Calculated properties

PBEsol on HSE06 geometries predicts that a silicon-on-hafnium substitution (Si_{Hf}) in HfO2 (No. 29) (charge +1, spin 1/2, about C1 symmetry, nucleus: Hf with 7 O at 2.10 to 2.24 Å, 3.62 Å from the atom with the most spin) (remark: the electron may be partly the host's own; the isotropic part lacks core polarization) has an isotropic component of the ¹⁷⁷Hf hyperfine tensor of -8.92 MHz and a ¹⁷⁷Hf anisotropic hyperfine parameter b (A∥ = a + 2b) of 0.19 MHz.